Relaxed structures from a DFT study of the etch step (*Si)3Si(OH) + HCl(g) → (*Si)2SiCl(OH) + *SiH (HCl breaking the Si-Si back bond) on Si(111), with one OH on each top Si atom

They can include metastable forms, forms that only their symmetry keeps from distorting, and reference structures, such as a clean host or a free molecule. Many lattices were held, and may come from another functional. Learned potentials proposed many of the starting structures, and made any amorphous part.

A slab (1 Cl, 19 H, 9 O and 54 Si atoms), relaxed in r2SCAN+rVV10 with the first 27 atoms held:
83
Lattice="11.531 0 0 -5.7655 9.9861 0 0 0 27.5" pbc="T T F"
H 1.922 1.11 6
H 5.765 1.11 6
H 9.609 1.11 6
H 0 4.439 6
H 3.843 4.439 6
H 7.687 4.439 6
H -1.922 7.767 6
H 1.922 7.767 6
H 5.765 7.767 6
Si 1.922 1.11 7.495
Si 5.765 1.11 7.495
Si 9.609 1.11 7.495
Si 0 4.438 7.495
Si 3.844 4.438 7.495
Si 7.687 4.438 7.495
Si -1.922 7.767 7.495
Si 1.922 7.767 7.495
Si 5.766 7.767 7.495
Si 0 0 8.28
Si 3.844 0 8.28
Si 7.687 0 8.28
Si -1.922 3.329 8.28
Si 1.922 3.329 8.28
Si 5.766 3.329 8.28
Si -3.844 6.657 8.28
Si 0 6.657 8.28
Si 3.844 6.657 8.28
Si 3.857 0.01 10.613
Si 11.524 0.006 10.617
Si -1.923 3.336 10.625
Si 1.924 3.332 10.629
Si 5.75 3.342 10.639
Si -0.002 6.649 10.632
Si 7.688 6.637 10.63
Si 3.852 6.656 10.64
Si 1.921 9.982 10.615
Si -3.834 8.874 11.328
Si -0.001 2.223 11.399
Si 3.835 2.216 11.433
Si 7.679 2.218 11.366
Si -1.92 5.545 11.45
Si 1.928 5.55 11.422
Si 0.003 8.871 11.395
Si 3.842 8.881 11.411
Si 5.767 5.554 11.48
Si -3.79 8.859 13.644
Si -0.012 2.2 13.744
Si 7.668 2.198 13.694
Si 0.013 8.856 13.739
Si 3.832 2.198 13.799
Si -1.912 5.517 13.822
Si 1.942 5.528 13.776
Si 3.828 8.885 13.767
Si 5.778 5.535 13.873
Si 5.808 7.828 14.441
Si 1.888 1.044 14.499
Si 5.772 1.077 14.523
Si 9.58 1.121 14.525
Si 1.922 7.74 14.547
Si -1.907 7.754 14.527
Si 0.034 4.399 14.556
Si 3.839 4.405 14.61
Si 7.705 4.36 14.58
O 1.751 0.711 16.148
O 5.819 0.939 16.186
O 9.522 1.092 16.189
O 7.737 4.032 16.206
O 0.092 4.219 16.21
O 1.895 7.645 16.207
O -1.966 7.761 16.189
O 5.944 8.096 16.162
O 3.785 4.242 16.252
H -5.077 8.887 16.431
H 9.27 1.931 16.597
H -1.78 8.606 16.615
H 1.583 1.473 16.717
H 5.92 1.77 16.667
H 0.317 5.007 16.718
H 1.922 8.485 16.681
H 7.335 4.693 16.808
H 4.33 4.845 16.796
H 5.959 7.196 16.935
Cl 5.91 5.939 17.855

A slab (1 Cl, 19 H, 9 O and 54 Si atoms), relaxed in r2SCAN+rVV10 with the first 27 atoms held:
83
Lattice="11.531 0 0 -5.7655 9.9861 0 0 0 27.5" pbc="T T F"
H 1.922 1.11 6
H 5.765 1.11 6
H 9.609 1.11 6
H 0 4.439 6
H 3.843 4.439 6
H 7.687 4.439 6
H -1.922 7.767 6
H 1.922 7.767 6
H 5.765 7.767 6
Si 1.922 1.11 7.495
Si 5.765 1.11 7.495
Si 9.609 1.11 7.495
Si 0 4.438 7.495
Si 3.844 4.438 7.495
Si 7.687 4.438 7.495
Si -1.922 7.767 7.495
Si 1.922 7.767 7.495
Si 5.766 7.767 7.495
Si 0 0 8.28
Si 3.844 0 8.28
Si 7.687 0 8.28
Si -1.922 3.329 8.28
Si 1.922 3.329 8.28
Si 5.766 3.329 8.28
Si -3.844 6.657 8.28
Si 0 6.657 8.28
Si 3.844 6.657 8.28
Si 3.843 0.005 10.614
Si 7.701 0.007 10.618
Si 11.526 0.002 10.621
Si 1.921 3.319 10.629
Si 5.764 3.321 10.642
Si 9.599 3.333 10.635
Si -0.011 6.646 10.608
Si -3.838 6.651 10.634
Si 3.848 6.67 10.638
Si 0.009 8.871 11.331
Si -0.007 2.219 11.404
Si 3.841 2.214 11.437
Si 7.682 2.215 11.434
Si -1.918 5.548 11.448
Si 1.919 5.548 11.375
Si 5.761 5.542 11.445
Si -3.844 8.878 11.382
Si 3.848 8.886 11.436
Si 0.022 8.843 13.639
Si -0.012 2.218 13.747
Si 1.858 5.597 13.709
Si -3.803 8.867 13.715
Si 3.852 2.112 13.801
Si 7.662 2.206 13.79
Si -1.882 5.57 13.814
Si 6.04 5.689 13.799
Si 3.852 8.888 13.798
Si 1.878 1.06 14.533
Si -1.871 7.806 14.548
Si 1.913 7.787 14.544
Si 5.789 0.991 14.563
Si 9.599 1.123 14.565
Si 0.017 4.421 14.563
Si 7.811 4.393 14.638
H 4.864 4.942 14.559
Si 5.811 7.869 14.605
Si 3.412 4.21 14.691
O 5.772 0.564 16.16
O 1.829 0.872 16.184
O 9.599 1.062 16.22
O 0.089 4.327 16.21
O 1.795 7.705 16.186
O 5.865 7.844 16.247
O -1.801 7.919 16.189
O 3.107 4.262 16.284
O 7.979 4.378 16.261
H -1.393 8.732 16.523
H 0.868 4.71 16.637
H 1.578 8.531 16.638
H 1.753 1.671 16.72
H 9.453 1.895 16.687
H 6.29 8.589 16.691
H 5.698 1.347 16.777
H 7.203 4.05 16.782
H 3.849 3.894 16.859
Cl 5.517 3.173 17.519

A slab (1 Cl, 19 H, 9 O and 54 Si atoms), relaxed in r2SCAN+rVV10 with the first 27 atoms held:
83
Lattice="11.531 0 0 -5.7655 9.9861 0 0 0 27.5" pbc="T T F"
H 1.922 1.11 6
H 5.765 1.11 6
H 9.609 1.11 6
H 0 4.439 6
H 3.843 4.439 6
H 7.687 4.439 6
H -1.922 7.767 6
H 1.922 7.767 6
H 5.765 7.767 6
Si 1.922 1.11 7.495
Si 5.765 1.11 7.495
Si 9.609 1.11 7.495
Si 0 4.438 7.495
Si 3.844 4.438 7.495
Si 7.687 4.438 7.495
Si -1.922 7.767 7.495
Si 1.922 7.767 7.495
Si 5.766 7.767 7.495
Si 0 0 8.28
Si 3.844 0 8.28
Si 7.687 0 8.28
Si -1.922 3.329 8.28
Si 1.922 3.329 8.28
Si 5.766 3.329 8.28
Si -3.844 6.657 8.28
Si 0 6.657 8.28
Si 3.844 6.657 8.28
Si 3.844 0.003 10.612
Si 7.7 0.006 10.618
Si 11.527 0.005 10.621
Si 1.921 3.319 10.629
Si 5.765 3.321 10.641
Si 9.601 3.332 10.637
Si -0.014 6.645 10.609
Si 7.69 6.649 10.637
Si 3.846 6.673 10.637
Si 0.009 8.869 11.334
Si -0.005 2.22 11.411
Si 3.843 2.213 11.431
Si 7.683 2.215 11.433
Si 1.918 5.549 11.374
Si 5.755 5.542 11.448
Si -3.844 8.878 11.378
Si 3.849 8.888 11.434
Si -1.921 5.546 11.453
Si 0.023 8.839 13.643
Si 1.845 5.599 13.706
Si -3.798 8.875 13.708
Si 3.866 2.118 13.793
Si -0.008 2.222 13.757
Si 7.666 2.202 13.789
Si -1.899 5.57 13.823
Si 6.028 5.692 13.805
Si 3.853 8.888 13.794
Si 1.892 1.067 14.531
Si 1.917 7.787 14.545
Si 5.794 0.989 14.563
Si 9.604 1.122 14.567
Si 0.003 4.43 14.569
Si 7.791 4.388 14.643
H 4.814 5.023 14.59
Si -1.874 7.809 14.551
Si 5.818 7.88 14.599
Si 3.4 4.208 14.683
O 5.773 0.571 16.162
O 1.857 0.859 16.181
O 9.595 1.055 16.222
O 0.079 4.381 16.216
O 1.812 7.711 16.188
O -1.814 7.93 16.192
O 5.869 7.865 16.242
O 3.056 4.216 16.273
O 7.953 4.371 16.267
H -1.394 8.738 16.524
H 0.939 4.593 16.608
H 1.599 8.537 16.641
H 1.856 1.651 16.731
H 9.46 1.888 16.692
H 6.331 8.591 16.679
H 5.689 1.354 16.776
H 7.173 4.049 16.786
H 3.801 3.859 16.855
Cl 5.473 3.177 17.519

A slab (1 Cl, 19 H, 9 O and 54 Si atoms), relaxed in r2SCAN+rVV10 with the first 27 atoms held:
83
Lattice="11.531 0 0 -5.7655 9.9861 0 0 0 27.5" pbc="T T F"
H 1.922 1.11 6
H 5.765 1.11 6
H 9.609 1.11 6
H 0 4.439 6
H 3.843 4.439 6
H 7.687 4.439 6
H -1.922 7.767 6
H 1.922 7.767 6
H 5.765 7.767 6
Si 1.922 1.11 7.495
Si 5.765 1.11 7.495
Si 9.609 1.11 7.495
Si 0 4.438 7.495
Si 3.844 4.438 7.495
Si 7.687 4.438 7.495
Si -1.922 7.767 7.495
Si 1.922 7.767 7.495
Si 5.766 7.767 7.495
Si 0 0 8.28
Si 3.844 0 8.28
Si 7.687 0 8.28
Si -1.922 3.329 8.28
Si 1.922 3.329 8.28
Si 5.766 3.329 8.28
Si -3.844 6.657 8.28
Si 0 6.657 8.28
Si 3.844 6.657 8.28
Si 3.86 0.041 10.636
Si 1.92 3.329 10.648
Si 9.608 3.322 10.62
Si 5.755 3.35 10.634
Si 0.038 6.647 10.649
Si -3.798 6.675 10.578
Si 3.848 6.652 10.647
Si 1.911 9.975 10.625
Si 5.741 9.981 10.613
Si -3.84 8.89 11.312
Si -0.005 2.205 11.401
Si 7.673 2.215 11.369
Si -1.907 5.546 11.377
Si 5.829 5.591 11.358
Si -0.01 8.872 11.426
Si 3.828 8.871 11.432
Si 3.839 2.255 11.497
Si 1.949 5.522 11.517
Si -3.903 8.775 13.614
Si -0.039 2.166 13.743
Si 7.641 2.163 13.7
Si -2.011 5.528 13.711
Si 5.834 5.575 13.692
H 4.529 4.838 13.805
Si -0.053 8.827 13.783
Si 3.783 8.833 13.793
Si 3.777 2.123 13.889
Si 1.811 5.499 13.92
Si 1.836 0.926 14.49
Si 9.557 1.079 14.523
Si 7.663 4.35 14.509
Si -0.174 4.383 14.536
Si -2.01 7.73 14.512
Si 5.734 7.756 14.529
Si 5.763 1.052 14.574
Si 1.863 7.74 14.624
Si 3.208 4.036 15.164
O 1.784 0.598 16.139
O 5.904 0.977 16.235
O 9.528 1.102 16.19
O 7.788 4.163 16.161
O -0.415 4.337 16.182
O -2.144 7.686 16.168
O 5.911 7.825 16.178
O 1.859 7.74 16.28
O 2.206 3.398 16.407
Cl 4.601 4.863 16.508
H 6.198 8.693 16.497
H 1.853 1.42 16.648
H 9.495 1.993 16.566
H 0.391 4.021 16.619
H -2.477 8.5 16.566
H 6.252 1.776 16.651
H 8.065 4.945 16.656
H 1.771 8.602 16.705
H 2.56 3.676 17.262

A slab (1 Cl, 19 H, 9 O and 54 Si atoms), relaxed in r2SCAN+rVV10 with the first 27 atoms held:
83
Lattice="11.531 0 0 -5.7655 9.9861 0 0 0 27.5" pbc="T T F"
H 1.922 1.11 6
H 5.765 1.11 6
H 9.609 1.11 6
H 0 4.439 6
H 3.843 4.439 6
H 7.687 4.439 6
H -1.922 7.767 6
H 1.922 7.767 6
H 5.765 7.767 6
Si 1.922 1.11 7.495
Si 5.765 1.11 7.495
Si 9.609 1.11 7.495
Si 0 4.438 7.495
Si 3.844 4.438 7.495
Si 7.687 4.438 7.495
Si -1.922 7.767 7.495
Si 1.922 7.767 7.495
Si 5.766 7.767 7.495
Si 0 0 8.28
Si 3.844 0 8.28
Si 7.687 0 8.28
Si -1.922 3.329 8.28
Si 1.922 3.329 8.28
Si 5.766 3.329 8.28
Si -3.844 6.657 8.28
Si 0 6.657 8.28
Si 3.844 6.657 8.28
Si 3.859 0.004 10.61
Si 7.69 0.003 10.63
Si 11.519 0.002 10.625
Si 1.919 3.332 10.621
Si 5.758 3.336 10.64
Si 9.601 3.328 10.626
Si 7.687 6.64 10.622
Si 0.013 6.655 10.63
Si 3.851 6.659 10.638
Si -3.833 8.873 11.332
Si -0.003 2.224 11.398
Si 3.829 2.214 11.404
Si 7.679 2.221 11.421
Si -1.912 5.547 11.404
Si 1.936 5.543 11.425
Si 0.006 8.876 11.409
Si 3.839 8.876 11.44
Si 5.768 5.554 11.46
Si -0.02 2.211 13.743
Si -3.782 8.859 13.652
Si 3.813 2.187 13.751
Si 7.66 2.203 13.776
Si -1.896 5.524 13.752
Si 1.955 5.533 13.78
Si 5.778 5.528 13.845
Si 0.015 8.874 13.759
Si 3.817 8.879 13.813
Si 5.818 7.813 14.422
Si 1.875 1.048 14.493
Si 0.032 4.418 14.537
Si -1.894 7.739 14.517
Si 5.726 1.096 14.553
Si 9.595 1.12 14.562
Si 3.85 4.373 14.582
Si 7.731 4.412 14.562
Si 1.892 7.74 14.588
O 1.728 0.73 16.142
O 5.631 1.029 16.211
O 9.645 1.067 16.221
O 3.875 4.102 16.216
O 0.034 4.303 16.2
O 7.81 4.252 16.221
O -1.938 7.652 16.18
O 1.668 7.738 16.221
O 6.069 8.027 16.156
H -5.117 8.905 16.424
H 5.376 1.856 16.64
H 1.542 1.493 16.704
H 9.341 1.859 16.681
H 8.022 5.049 16.721
H 0.201 5.128 16.673
H -1.529 8.385 16.654
H 3.989 4.891 16.787
H 2.44 7.512 16.782
H 5.304 7.579 16.871
Cl 4.198 6.793 17.756

A slab (1 Cl, 19 H, 9 O and 54 Si atoms), relaxed in r2SCAN+rVV10 with the first 27 atoms held:
83
Lattice="11.531 0 0 -5.7655 9.9861 0 0 0 27.5" pbc="T T F"
H 1.922 1.11 6
H 5.765 1.11 6
H 9.609 1.11 6
H 0 4.439 6
H 3.843 4.439 6
H 7.687 4.439 6
H -1.922 7.767 6
H 1.922 7.767 6
H 5.765 7.767 6
Si 1.922 1.11 7.495
Si 5.765 1.11 7.495
Si 9.609 1.11 7.495
Si 0 4.438 7.495
Si 3.844 4.438 7.495
Si 7.687 4.438 7.495
Si -1.922 7.767 7.495
Si 1.922 7.767 7.495
Si 5.766 7.767 7.495
Si 0 0 8.28
Si 3.844 0 8.28
Si 7.687 0 8.28
Si -1.922 3.329 8.28
Si 1.922 3.329 8.28
Si 5.766 3.329 8.28
Si -3.844 6.657 8.28
Si 0 6.657 8.28
Si 3.844 6.657 8.28
Si 0.01 0.003 10.622
Si 7.668 0.018 10.628
Si 1.925 3.329 10.62
Si 5.789 3.341 10.643
Si 9.603 3.315 10.629
Si 3.85 6.642 10.624
Si 0.004 6.654 10.617
Si 7.677 6.658 10.641
Si -1.922 9.979 10.618
Si 3.832 8.877 11.334
Si 0.004 2.219 11.406
Si 3.859 2.217 11.36
Si -1.919 5.54 11.375
Si 1.923 5.546 11.405
Si -3.839 8.881 11.432
Si -0.007 8.868 11.407
Si 7.695 2.221 11.488
Si 5.762 5.553 11.483
Si 3.876 2.209 13.683
Si -1.903 5.523 13.705
Si 3.784 8.866 13.653
Si 0.022 2.202 13.756
Si 1.926 5.529 13.753
Si -3.818 8.886 13.801
Si -0.017 8.87 13.758
Si 7.703 2.228 13.885
Si 5.749 5.538 13.88
Si 5.718 7.832 14.443
Si 9.657 1.044 14.525
Si 1.975 1.138 14.535
Si 0.006 4.416 14.525
Si -1.907 7.71 14.542
Si 1.899 7.743 14.516
Si 5.755 1.095 14.558
Si 3.805 4.373 14.566
Si 7.736 4.489 14.612
O 9.83 0.671 16.164
O 5.747 1.066 16.221
O 2.091 1.187 16.196
O 3.635 4.09 16.187
O 0.01 4.292 16.184
O 7.959 4.694 16.241
O -1.817 7.632 16.202
O 1.941 7.667 16.179
O 5.572 8.085 16.172
H 5.061 8.878 16.439
H 2.264 2.074 16.547
H 4.897 0.878 16.637
H -2.348 6.93 16.602
H 0.228 5.093 16.674
H 1.668 8.463 16.65
H 9.996 1.413 16.759
H 4.12 4.678 16.804
H 7.173 4.886 16.791
H 5.518 7.189 16.914
Cl 5.537 5.892 17.83

A slab (1 Cl, 19 H, 9 O and 54 Si atoms), relaxed in r2SCAN+rVV10 with the first 27 atoms held:
83
Lattice="11.531 0 0 -5.7655 9.9861 0 0 0 27.5" pbc="T T F"
H 1.922 1.11 6
H 5.765 1.11 6
H 9.609 1.11 6
H 0 4.439 6
H 3.843 4.439 6
H 7.687 4.439 6
H -1.922 7.767 6
H 1.922 7.767 6
H 5.765 7.767 6
Si 1.922 1.11 7.495
Si 5.765 1.11 7.495
Si 9.609 1.11 7.495
Si 0 4.438 7.495
Si 3.844 4.438 7.495
Si 7.687 4.438 7.495
Si -1.922 7.767 7.495
Si 1.922 7.767 7.495
Si 5.766 7.767 7.495
Si 0 0 8.28
Si 3.844 0 8.28
Si 7.687 0 8.28
Si -1.922 3.329 8.28
Si 1.922 3.329 8.28
Si 5.766 3.329 8.28
Si -3.844 6.657 8.28
Si 0 6.657 8.28
Si 3.844 6.657 8.28
Si 3.838 -0.001 10.626
Si -1.92 3.343 10.616
Si 1.933 3.334 10.623
Si 5.767 3.336 10.631
Si 3.848 6.645 10.63
Si -3.841 6.66 10.647
Si -0.004 6.651 10.634
Si -5.753 9.977 10.625
Si 1.916 9.983 10.61
Si 0.001 2.221 11.359
Si 3.85 2.215 11.408
Si 7.698 2.215 11.37
Si -1.924 5.546 11.45
Si 1.923 5.548 11.425
Si -0.003 8.878 11.393
Si 3.839 8.873 11.371
Si 5.771 5.55 11.455
Si -3.837 8.877 11.458
Si -0.009 2.209 13.687
Si 7.698 2.19 13.702
Si -0.011 8.879 13.735
Si 3.787 8.865 13.709
Si 3.858 2.205 13.755
Si -1.933 5.537 13.82
Si 1.926 5.532 13.783
Si 5.776 5.525 13.836
Si -3.823 8.894 13.84
Si 5.794 1.101 14.528
Si 9.623 1.084 14.488
Si 1.903 1.162 14.545
Si 0.004 4.394 14.526
Si 1.879 7.753 14.545
Si 5.723 7.796 14.455
Si 3.843 4.409 14.569
Si 7.697 4.357 14.574
Si -1.882 7.764 14.592
O 9.715 0.915 16.153
O 5.911 1.057 16.186
O 1.838 1.309 16.207
O 7.677 4.022 16.201
O 0.07 4.149 16.185
O 3.92 4.375 16.228
O 1.851 7.733 16.206
O -1.631 7.826 16.221
O 5.523 7.899 16.195
H 1.136 1.889 16.528
H 5.122 8.711 16.549
H 6.179 1.892 16.593
H 1.291 8.4 16.623
H 9.523 1.708 16.67
H 3.342 3.741 16.666
H 0.09 4.947 16.727
H 7.574 4.793 16.796
H -2.368 7.54 16.797
H 6.323 7.419 16.91
Cl 7.438 6.712 17.769

A slab (1 Cl, 19 H, 9 O and 54 Si atoms), relaxed in r2SCAN+rVV10 with the first 27 atoms held:
83
Lattice="11.531 0 0 -5.7655 9.9861 0 0 0 27.5" pbc="T T F"
H 1.922 1.11 6
H 5.765 1.11 6
H 9.609 1.11 6
H 0 4.439 6
H 3.843 4.439 6
H 7.687 4.439 6
H -1.922 7.767 6
H 1.922 7.767 6
H 5.765 7.767 6
Si 1.922 1.11 7.495
Si 5.765 1.11 7.495
Si 9.609 1.11 7.495
Si 0 4.438 7.495
Si 3.844 4.438 7.495
Si 7.687 4.438 7.495
Si -1.922 7.767 7.495
Si 1.922 7.767 7.495
Si 5.766 7.767 7.495
Si 0 0 8.28
Si 3.844 0 8.28
Si 7.687 0 8.28
Si -1.922 3.329 8.28
Si 1.922 3.329 8.28
Si 5.766 3.329 8.28
Si -3.844 6.657 8.28
Si 0 6.657 8.28
Si 3.844 6.657 8.28
Si 3.84 0.009 10.622
Si 7.705 0.005 10.628
Si 1.948 3.342 10.627
Si 5.764 3.313 10.645
Si 9.585 3.34 10.625
Si 0.002 6.639 10.62
Si -3.84 6.651 10.624
Si 3.843 6.665 10.632
Si 5.764 9.976 10.618
Si 0.001 2.232 11.306
Si 0.006 8.87 11.332
Si 5.765 5.542 11.394
Si -1.923 5.552 11.437
Si 1.929 5.555 11.436
Si -3.841 8.872 11.393
Si 3.852 8.878 11.449
Si 3.843 2.21 11.475
Si 7.688 2.21 11.463
Si -0.03 2.251 13.614
Si 0.01 8.846 13.643
Si 5.757 5.521 13.731
Si -3.841 8.841 13.74
Si 7.674 2.197 13.846
Si -1.938 5.542 13.803
Si 1.934 5.546 13.8
Si 3.857 8.863 13.824
Si 3.842 2.206 13.87
Si 1.832 1.095 14.411
Si 9.667 1.122 14.525
Si 0.003 4.414 14.52
Si 5.789 7.715 14.547
Si -1.884 7.782 14.523
Si 1.89 7.775 14.546
Si 5.759 0.999 14.567
Si 7.659 4.434 14.575
Si 3.859 4.452 14.606
O 1.514 1.069 16.145
O 5.778 0.621 16.193
O 9.99 1.167 16.183
O 0.006 4.129 16.165
O 7.617 4.386 16.234
O 3.974 4.597 16.238
O 5.899 7.52 16.195
O -1.802 7.824 16.183
O 1.735 7.778 16.2
H 0.606 1.334 16.394
H -1.365 8.607 16.543
H 9.701 1.974 16.628
H 1.429 8.613 16.577
H 0.118 4.9 16.733
H 7.161 5.118 16.669
H 5.926 8.311 16.743
H 5.223 1.164 16.79
H 3.763 3.825 16.798
H 2.334 1.46 16.903
Cl 3.491 1.957 17.838

A slab (1 Cl, 19 H, 9 O and 54 Si atoms), relaxed in r2SCAN+rVV10 with the first 27 atoms held:
83
Lattice="11.531 0 0 -5.7655 9.9861 0 0 0 27.5" pbc="T T F"
H 1.922 1.11 6
H 5.765 1.11 6
H 9.609 1.11 6
H 0 4.439 6
H 3.843 4.439 6
H 7.687 4.439 6
H -1.922 7.767 6
H 1.922 7.767 6
H 5.765 7.767 6
Si 1.922 1.11 7.495
Si 5.765 1.11 7.495
Si 9.609 1.11 7.495
Si 0 4.438 7.495
Si 3.844 4.438 7.495
Si 7.687 4.438 7.495
Si -1.922 7.767 7.495
Si 1.922 7.767 7.495
Si 5.766 7.767 7.495
Si 0 0 8.28
Si 3.844 0 8.28
Si 7.687 0 8.28
Si -1.922 3.329 8.28
Si 1.922 3.329 8.28
Si 5.766 3.329 8.28
Si -3.844 6.657 8.28
Si 0 6.657 8.28
Si 3.844 6.657 8.28
Si 3.859 0.045 10.637
Si 11.517 0.001 10.624
Si 1.913 3.326 10.65
Si 5.754 3.348 10.636
Si 9.604 3.312 10.62
Si 0.041 6.649 10.643
Si -3.8 6.683 10.574
Si 3.853 6.652 10.638
Si 1.917 9.979 10.628
Si -1.909 5.542 11.342
Si 5.832 5.591 11.347
Si -3.83 8.89 11.338
Si -0.013 2.211 11.436
Si 7.669 2.215 11.392
Si -0.007 8.875 11.415
Si 3.837 8.868 11.425
Si 3.834 2.259 11.501
Si 1.955 5.524 11.498
Si 7.626 2.159 13.735
Si -2.042 5.509 13.66
Si 5.803 5.567 13.675
Si -3.888 8.773 13.651
Si -0.052 2.168 13.798
H 4.502 4.841 13.78
Si -0.04 8.828 13.766
Si 3.802 8.824 13.783
Si 3.757 2.13 13.89
Si 1.823 5.501 13.888
Si 1.834 0.926 14.527
Si 9.538 1.058 14.543
Si -0.177 4.421 14.491
Si 7.626 4.362 14.505
Si -1.974 7.691 14.486
Si 5.748 7.739 14.534
Si 5.727 1.046 14.577
Si 1.877 7.738 14.602
Si 3.121 4.001 15.201
O -1.976 7.485 16.147
O 1.792 0.587 16.166
O 5.817 0.928 16.24
O 9.482 0.98 16.209
O 7.74 4.265 16.167
O -0.3 4.453 16.182
O 5.938 7.777 16.184
O 2.091 3.312 16.316
O 1.856 7.726 16.261
Cl 4.531 4.823 16.513
H -0.674 5.273 16.534
H 6.298 8.616 16.509
H 1.285 3.816 16.559
H 7.518 5.073 16.645
H 1.862 1.412 16.676
H 5.922 1.763 16.71
H 9.388 1.829 16.658
H -1.967 8.296 16.67
H 2.032 8.571 16.693

A slab (1 Cl, 19 H, 9 O and 54 Si atoms), relaxed in r2SCAN+rVV10 with the first 27 atoms held:
83
Lattice="11.531 0 0 -5.7655 9.9861 0 0 0 27.5" pbc="T T F"
H 1.922 1.11 6
H 5.765 1.11 6
H 9.609 1.11 6
H 0 4.439 6
H 3.843 4.439 6
H 7.687 4.439 6
H -1.922 7.767 6
H 1.922 7.767 6
H 5.765 7.767 6
Si 1.922 1.11 7.495
Si 5.765 1.11 7.495
Si 9.609 1.11 7.495
Si 0 4.438 7.495
Si 3.844 4.438 7.495
Si 7.687 4.438 7.495
Si -1.922 7.767 7.495
Si 1.922 7.767 7.495
Si 5.766 7.767 7.495
Si 0 0 8.28
Si 3.844 0 8.28
Si 7.687 0 8.28
Si -1.922 3.329 8.28
Si 1.922 3.329 8.28
Si 5.766 3.329 8.28
Si -3.844 6.657 8.28
Si 0 6.657 8.28
Si 3.844 6.657 8.28
Si -0.007 0.02 10.621
Si 7.694 0.021 10.623
Si 1.945 3.328 10.641
Si 5.752 3.327 10.641
Si 9.605 3.333 10.629
Si 0.035 6.62 10.632
Si 7.653 6.627 10.639
Si -1.922 9.936 10.574
Si 3.842 6.67 10.651
Si -3.852 8.866 11.344
Si 0.009 8.857 11.323
Si 3.851 2.137 11.356
Si 0.009 2.24 11.408
Si 7.68 2.237 11.435
Si -1.922 5.557 11.39
Si 3.845 8.9 11.423
Si 1.963 5.535 11.509
Si 5.724 5.535 11.505
Si -0.043 8.942 13.63
Si 3.856 2.144 13.688
Si -1.93 5.575 13.731
Si -3.784 8.948 13.665
Si 0.004 2.266 13.759
Si 7.675 2.262 13.8
H 3.861 3.632 13.806
Si 3.84 8.932 13.778
Si 1.891 5.649 13.907
Si 5.777 5.639 13.904
Si 1.916 1.132 14.511
Si 5.768 1.101 14.539
Si -1.906 7.795 14.48
Si 1.833 7.924 14.521
Si 5.852 7.911 14.49
Si 9.616 1.164 14.555
Si -0.03 4.467 14.576
Si 7.707 4.477 14.594
Si 3.827 5.253 15.215
O -1.896 7.683 16.145
O 5.72 0.846 16.182
O 1.881 0.861 16.161
O 9.644 1.075 16.217
O -0.136 4.314 16.234
O 5.974 7.937 16.177
O 1.591 8.169 16.156
O 7.832 4.389 16.252
O 3.749 6.477 16.342
H 6.356 0.172 16.474
Cl 3.855 3.604 16.523
H 4.572 6.966 16.557
H -1.756 8.516 16.612
H 6.234 8.792 16.551
H 2.037 1.641 16.709
H 9.65 1.926 16.673
H -0.312 5.132 16.714
H 7.932 5.235 16.705
H 2.278 7.706 16.665

A slab (1 Cl, 19 H, 9 O and 54 Si atoms), relaxed in r2SCAN+rVV10 with the first 27 atoms held:
83
Lattice="11.531 0 0 -5.7655 9.9861 0 0 0 27.5" pbc="T T F"
H 1.922 1.11 6
H 5.765 1.11 6
H 9.609 1.11 6
H 0 4.439 6
H 3.843 4.439 6
H 7.687 4.439 6
H -1.922 7.767 6
H 1.922 7.767 6
H 5.765 7.767 6
Si 1.922 1.11 7.495
Si 5.765 1.11 7.495
Si 9.609 1.11 7.495
Si 0 4.438 7.495
Si 3.844 4.438 7.495
Si 7.687 4.438 7.495
Si -1.922 7.767 7.495
Si 1.922 7.767 7.495
Si 5.766 7.767 7.495
Si 0 0 8.28
Si 3.844 0 8.28
Si 7.687 0 8.28
Si -1.922 3.329 8.28
Si 1.922 3.329 8.28
Si 5.766 3.329 8.28
Si -3.844 6.657 8.28
Si 0 6.657 8.28
Si 3.844 6.657 8.28
Si 7.697 0.017 10.626
Si 11.522 0.013 10.627
Si 1.934 3.328 10.627
Si 5.751 3.324 10.637
Si 9.603 3.336 10.626
Si 0.035 6.63 10.639
Si 7.657 6.628 10.639
Si 3.846 6.673 10.65
Si -1.92 9.932 10.577
Si 3.837 2.142 11.328
Si 0.003 2.238 11.401
Si 7.68 2.235 11.427
Si -1.919 5.558 11.398
Si -3.849 8.864 11.355
Si 0.013 8.867 11.355
Si 3.842 8.897 11.446
Si 1.967 5.53 11.487
Si 5.728 5.533 11.496
Si 3.83 2.146 13.647
Si -0.008 2.265 13.748
Si -1.913 5.581 13.742
Si -3.772 8.94 13.681
Si -0.024 8.95 13.677
Si 7.677 2.258 13.788
H 3.833 3.634 13.786
Si 3.836 8.925 13.812
Si 1.909 5.639 13.869
Si 5.797 5.631 13.89
Si 1.9 1.132 14.502
Si 5.745 1.136 14.522
Si -1.884 7.799 14.508
Si 5.86 7.903 14.494
Si 9.612 1.164 14.565
Si -0.007 4.467 14.565
Si 7.723 4.467 14.585
Si 1.834 7.886 14.553
Si 3.844 5.234 15.184
O 1.835 0.883 16.152
O 5.669 0.92 16.167
O 9.663 1.109 16.225
O -0.084 4.329 16.227
O 7.811 4.337 16.246
O -1.833 7.701 16.171
O 1.572 7.939 16.188
O 5.993 7.906 16.18
O 3.803 6.417 16.352
Cl 3.784 3.574 16.513
H 4.617 6.933 16.545
H -1.342 8.41 16.607
H 6.273 8.749 16.565
H 1.831 1.684 16.691
H 5.502 1.721 16.678
H 9.584 1.96 16.671
H -0.158 5.166 16.701
H 7.955 5.164 16.722
H 2.293 7.481 16.654
